Computed values

HSE06+rVV10 on r2SCAN+rVV10 geometries run on W adatom on a free-standing 1H-WSe2 monolayer with a nearest-neighbour Se divacancy in the top layer, adsorption from the upper side, 79 sheet atoms per supercell finished: E_HOMO vs. vacuum level on the side with the atom = -5.01 eV, LUMO energy relative to the vacuum level on the atom's side = -3.86 eV